DFT results

- Ca3V2O8 (C2/m), Hf substituting for V, 1 in 8: r²SCAN net magnetic moment of the simulation cell (spin only) 1 μ_B, largest single-site spin moment (m<sub>max</sub>) 0.660 μ_B
- monoclinic TiNiSi<sub>4</sub> (C2/m), Ti<sub>Ni</sub><sup>×</sup>, 36-atom supercell, elemental reference states: HSE (remark: doubtful: it includes the strain energy of another functional's geometry) ΔE<sub>f</sub> 2.12 eV
- orthorhombic BaPbZr<sub>2</sub>O<sub>6</sub> (Imm2): GGA-PBEsol electron effective mass 0.58 m_0
- trigonal MgZn<sub>2</sub>F<sub>6</sub> (P-31m), (10-10) face, 4.4 Å thick film: vdW-DF3-opt2 (remark: doubtful: it includes the strain energy of another functional's geometry) γ<sub>surf</sub> 0.82 J m⁻²
- tetragonal perovskite SrHfO<sub>3</sub>, Zr<sub>Sr</sub>, 1 in every 8 substituted: DFT-LDA (remark: doubtful: the moment doesn't fit the electron count, so bands are partly filled on this k-mesh) calculated maximum bandgap in the neighbourhood of the Fermi energy 3.764 eV, calculated energy of the lowest unoccupied state relative to the highest occupied state 0.000 eV; vs measured: undoped SrHfO3 (cubic perovskite, Pm-3m): band gap 6.1 eV
- cubic Fe<sub>11</sub>Si<sub>5</sub> (Pm-3m), Sb<sub>Si</sub> (site 2 of 3), dopant: Sb, 10%: r²SCAN density of states N(E) averaged over approximately E<sub>F</sub> ± 0.4 eV 0.760 states/eV per atom, spin polarization near the Fermi level -32.13 %, net magnetic moment of the simulation cell (spin only) 41.24 μ_B, largest single-site spin moment (m<sub>max</sub>) 2.729 μ_B
- orthorhombic TiNbWRu (Pmmm), V<sub>Ru</sub><sup>×</sup>, 32-atom supercell, elemental reference states: HSE (remark: doubtful: it includes the strain energy of another functional's geometry) ΔE<sub>f</sub> 4.22 eV
- monoclinic Nb<sub>2</sub>WS<sub>5</sub>Se (Cm), nanosheet, 2-layer slab: r2SCAN+D3(BJ) mean distance to the closest neighbouring atom 2.438 angstrom, z<sub>max</sub> − z<sub>min</sub> of the atomic positions 9.407 angstrom, average spacing between adjacent layers 6.141 angstrom
- triclinic CsSnFBr<sub>2</sub> (P-1), V<sub>Cs</sub><sup>×</sup>, 30-atom supercell, elemental reference states: r2SCAN+rVV10 (remark: doubtful: it includes the strain energy of another functional's geometry) ΔE<sub>f</sub> 4.67 eV
- monoclinic Au<sub>4</sub>Sn<sub>2</sub>Bi<sub>3</sub> (C2/m), (001) face, 8.1 Å thick film: optB88-vdW (remark: doubtful) density of states N(E) averaged over approximately E<sub>F</sub> ± 0.2 eV 0.423 states/eV per atom
- tetragonal Cs<sub>2</sub>MgMnF<sub>6</sub> (P4/mmm): PBEsol+DMFT maximum PM-phase persistent d-shell moment 4.925 μ_B, highest instantaneous on-site magnetic moment of the d electrons 4.933 μ_B
- tetragonal LaSnBi<sub>2</sub> (P4/mmm): WC density of states N(E) averaged over approximately E<sub>F</sub> ± 0.4 eV 0.633 states/eV per atom